DFT results

Task: estimate the HSE12s result for BaCaCdPAs(100) surface (space group Cmc2_1, #36) (8.7 Å film).
Answer: calculated smallest direct gap 1.252 eV

Q: What does r2SCAN+D3(BJ) give for a neutral iodine monovacancy in NbVI6 (space group P-31m, #162) (24-atom cell, from the pure elements)?
A: The formation energy is 2.24 eV.

Q: What does hybrid DFT (HSE06) give for substitutional gallium on the zirconium site in monoclinic ZrO2 (1 in 8) (remark: doubtful)?
A: The net spin moment of the cell is 1 μB.

Task: estimate the DFT (PBEsol) result for Ga2Al3(10-11) surface (space group R-3m, #166) (7.5 Å film).
Answer: surface energy 0.83 J/m2

Q: What does hybrid DFT (HSE06) give for a neutral tin monovacancy (next to 2 Si and 2 Sn) in Sn4GeSi3 (space group Amm2, #38) (32-atom cell)?
A: The calculated gap between filled and empty levels is 0.000 eV.

Q: What does PET-OMat-S+D3(BJ) (machine-learned potential) give for Hg3TeSe2 (space group Pm, #6)?
A: The volume is 31.4 Å³/atom.

Task: estimate the mBEEF result for GeSi5 (space group P2_1/m, #11) (remark: doubtful: it includes the strain energy of another functional's geometry).
Answer: formation energy 0.01 eV/atom

Q: What does AM05 give for Mg2HfZrSb4 (space group P2/m, #10)?
A: The density of states within about 0.4 eV of the Fermi level is 0.351 states/eV per atom.